Simulation summary

Compound	Space group	Method	Remark	Result
fayalite (Fe2SiO4)	-	HSE06	-	theoretical Eg^dir 3.08 eV
KPrMo2O8	C2/c	HSE06	4f levels left out	theoretical Eg^dir 5.01 eV; bandgap calculated with spin–orbit coupling (SOC) 4.89 eV